Simulation summary

| formula | symmetry | case | method | remark | result |
|---|---|---|---|---|---|
| HfWN2 | P-6m2 | - | r²SCAN | doubtful: it includes the strain energy of another functional's geometry | energy of formation -1.01 eV per atom |
| PbF2 | R-3m | substitutional Se impurity at the F site, biaxial ε∥ = -3% on (111), doping level 1/16 | DFT-LDA | doubtful: it includes the strain energy of another functional's geometry | substitution energy 6.63 eV |
| alpha-KHF2 | I4/mcm | (100) surface, 5.5 Å film | PET-OMAD-S (machine-learned potential) | - | surface energy 0.20 J/m² |
| Si2CGe | R3m | (11-20) surface, thickness t = 3.6 Å | revPBE+D3(BJ) | - | ionization potential 5.11 eV |
| α-YAl3 | - | (0001) surface, thickness t = 9.1 Å | GGA-PBE | doubtful: it includes the strain energy of another functional's geometry | surface energy 1.24 J/m² |
| NbAsP | C2/m | - | GGA-PBEsol | - | density of states within about 0.4 eV of the Fermi level 0.172 states/eV per atom |
| SnGeSi | P3m1 | substitutional Ga impurity at the Ge site (next to 3 Ge and 1 Sn), site fraction 1/8 | DFT-LDA | doubtful: it includes the strain energy of another functional's geometry | substitution energy 0.03 eV |
| B19 TiPd | Pmma | (001) surface, thickness t = 9.8 Å | r²SCAN | - | density of states within about 0.2 eV of the Fermi level 1.058 states/eV per atom |
| MoSSe | P-6m2 | neutral vacancy on the S sublattice, 24-atom simulation cell, with respect to the elemental phases | PBE+D3(BJ) | - | defect formation energy 3.54 eV |
| zinc-blende Si0.5Ge0.5 | - | (110) surface, film thickness: 3.9 Å, termination: H | GGA-PBE | - | electron affinity 2.79 eV |
| stannite Cu2ZnSnS4 | - | substitutional Sb impurity at the Zn site, site fraction 1/4 | GGA-PBEsol | - | substitution energy 2.78 eV |
| SnSi5C6 | R3 | - | PBE+D3(BJ) | - | calculated widest gap near the Fermi level 2.401 eV; calculated gap between filled and empty levels 2.401 eV |
| rutile VO2 | P42/mnm | (001) surface, 5.6 Å film | PBE+U | - | ionization potential 6.10 eV |
| Pt5InP | P4/mmm | substitutional Zn impurity at the In site, site fraction 1/4 | PET-MAD-S 1.6 (machine-learned potential) | - | substitution energy 0.28 eV |
| InAl4As4Sb | Imm2 | (010) surface, thickness t = 6.2 Å | DFT-LDA | - | calculated band gap 0.00 eV |
| Ti3V2Si3 | P63/mcm | - | GGA-PBE | - | density of states within about 0.4 eV of the Fermi level 0.679 states/eV per atom |